[r²SCAN + spin-orbit coupling] pyrite-type SiAs2 (space group Pa-3, no. 205), p-type carriers (remark: The undoped crystal's own electrons and holes change the coefficient by 10 μV/K or more up to 10²¹ per cm³ at 300 K, up to 10²¹ at 600 K and up to 10²¹ at 900 K, and the second set's often at heavier doping and lower temperature too. Those values hang on the overlap, and on giving electrons and holes the same relaxation time. r2SCAN can close a real gap. HSE06 gives these bands no gap): thermoelectric power at 600 K and a carrier density of 1e+18 cm⁻³ = 10 μV K⁻¹, thermoelectric power at 600 K and a carrier density of 1e+19 cm⁻³ = 10 μV K⁻¹, thermoelectric power at 600 K and a carrier density of 1e+20 cm⁻³ = 9 μV K⁻¹, thermoelectric power at 600 K and a carrier density of 1e+21 cm⁻³ = 7 μV K⁻¹
[r²SCAN + spin-orbit coupling] monoclinic C6H4BrCu2N5 (space group Cc, no. 9), p-type carriers (remark: The undoped crystal's own electrons and holes change the coefficient by 10 μV/K or more up to 10¹⁸ per cm³ at 900 K, and the second set's often at heavier doping and lower temperature too. Those values hang on the gap, and on giving electrons and holes the same relaxation time. r2SCAN usually makes a gap too narrow. HSE06 gives these bands a gap of 2.37 eV; The holes are so heavy that they may hop rather than move in bands, which the calculation assumes): thermoelectric power at 600 K and a carrier density of 1e+18 cm⁻³ = 741 μV K⁻¹, thermoelectric power at 600 K and a carrier density of 1e+19 cm⁻³ = 542 μV K⁻¹, thermoelectric power at 600 K and a carrier density of 1e+20 cm⁻³ = 344 μV K⁻¹, thermoelectric power at 600 K and a carrier density of 1e+21 cm⁻³ = 150 μV K⁻¹
[r²SCAN + spin-orbit coupling] ThGeO4 (space group I41/a), holes: thermoelectric power at 600 K and a carrier density of 1e+18 cm⁻³ = 840 μV K⁻¹, thermoelectric power at 600 K and a carrier density of 1e+19 cm⁻³ = 642 μV K⁻¹, thermoelectric power at 600 K and a carrier density of 1e+20 cm⁻³ = 443 μV K⁻¹, thermoelectric power at 600 K and a carrier density of 1e+21 cm⁻³ = 247 μV K⁻¹
[HSE06 + spin-orbit coupling] rhombohedral BaNb2O11P2 (space group R-3m, no. 166), p-type carriers: thermoelectric power at 600 K and a carrier density of 1e+18 cm⁻³ = 795 μV K⁻¹, thermoelectric power at 600 K and a carrier density of 1e+19 cm⁻³ = 596 μV K⁻¹, thermoelectric power at 600 K and a carrier density of 1e+20 cm⁻³ = 398 μV K⁻¹, thermoelectric power at 600 K and a carrier density of 1e+21 cm⁻³ = 198 μV K⁻¹
[r²SCAN + spin-orbit coupling] tetragonal AgCsCl2, p-type carriers: thermoelectric power at 600 K and a carrier density of 1e+18 cm⁻³ = 746 μV K⁻¹, thermoelectric power at 600 K and a carrier density of 1e+19 cm⁻³ = 548 μV K⁻¹, thermoelectric power at 600 K and a carrier density of 1e+20 cm⁻³ = 349 μV K⁻¹, thermoelectric power at 600 K and a carrier density of 1e+21 cm⁻³ = 151 μV K⁻¹
[r²SCAN + spin-orbit coupling] rhombohedral SmOF, p-type carriers: thermoelectric power at 600 K and a carrier density of 1e+18 cm⁻³ = 772 μV K⁻¹, thermoelectric power at 600 K and a carrier density of 1e+19 cm⁻³ = 574 μV K⁻¹, thermoelectric power at 600 K and a carrier density of 1e+20 cm⁻³ = 376 μV K⁻¹, thermoelectric power at 600 K and a carrier density of 1e+21 cm⁻³ = 178 μV K⁻¹
[r²SCAN + spin-orbit coupling] CuAlS2 (space group P-4m2), electrons: thermoelectric power at 600 K and a carrier density of 1e+18 cm⁻³ = -463 μV K⁻¹, thermoelectric power at 600 K and a carrier density of 1e+19 cm⁻³ = -277 μV K⁻¹, thermoelectric power at 600 K and a carrier density of 1e+20 cm⁻³ = -149 μV K⁻¹, thermoelectric power at 600 K and a carrier density of 1e+21 cm⁻³ = -79 μV K⁻¹
[HSE06 + spin-orbit coupling] monoclinic ScLaGe2O7 (space group C2, no. 5), n-type carriers: thermoelectric power at 600 K and a carrier density of 1e+18 cm⁻³ = -489 μV K⁻¹, thermoelectric power at 600 K and a carrier density of 1e+19 cm⁻³ = -294 μV K⁻¹, thermoelectric power at 600 K and a carrier density of 1e+20 cm⁻³ = -121 μV K⁻¹
[r²SCAN + spin-orbit coupling] monoclinic InTaP2O8 (space group C2/m, no. 12), n-type carriers: thermoelectric power at 600 K and a carrier density of 1e+18 cm⁻³ = -708 μV K⁻¹, thermoelectric power at 600 K and a carrier density of 1e+19 cm⁻³ = -510 μV K⁻¹, thermoelectric power at 600 K and a carrier density of 1e+20 cm⁻³ = -314 μV K⁻¹, thermoelectric power at 600 K and a carrier density of 1e+21 cm⁻³ = -129 μV K⁻¹
[HSE06 + spin-orbit coupling] tetragonal LiSi2B (space group P42/nmc, no. 137), p-type carriers: thermoelectric power at 600 K and a carrier density of 1e+18 cm⁻³ = 435 μV K⁻¹, thermoelectric power at 600 K and a carrier density of 1e+19 cm⁻³ = 245 μV K⁻¹, thermoelectric power at 600 K and a carrier density of 1e+20 cm⁻³ = 126 μV K⁻¹, thermoelectric power at 600 K and a carrier density of 1e+21 cm⁻³ = 114 μV K⁻¹
[r²SCAN + spin-orbit coupling] orthorhombic In3GeO6 (space group Cmc21, no. 36), p-type carriers (remark: The undoped crystal's own electrons and holes change the coefficient by 10 μV/K or more up to 10²¹ per cm³ at 300 K, up to 10²¹ at 600 K and up to 10²¹ at 900 K, and the second set's often at heavier doping and lower temperature too. Those values, of which some even have their sign reversed, hang on the overlap, and on giving electrons and holes the same relaxation time. r2SCAN can close a real gap. HSE06 gives these bands no gap): thermoelectric power at 600 K and a carrier density of 1e+18 cm⁻³ = -1 μV K⁻¹, thermoelectric power at 600 K and a carrier density of 1e+19 cm⁻³ = -1 μV K⁻¹, thermoelectric power at 600 K and a carrier density of 1e+20 cm⁻³ = -2 μV K⁻¹, thermoelectric power at 600 K and a carrier density of 1e+21 cm⁻³ = -5 μV K⁻¹
[HSE06 + spin-orbit coupling] HgSO4 (space group Pmn21), holes: thermoelectric power at 600 K and a carrier density of 1e+18 cm⁻³ = 770 μV K⁻¹, thermoelectric power at 600 K and a carrier density of 1e+19 cm⁻³ = 572 μV K⁻¹, thermoelectric power at 600 K and a carrier density of 1e+20 cm⁻³ = 374 μV K⁻¹, thermoelectric power at 600 K and a carrier density of 1e+21 cm⁻³ = 180 μV K⁻¹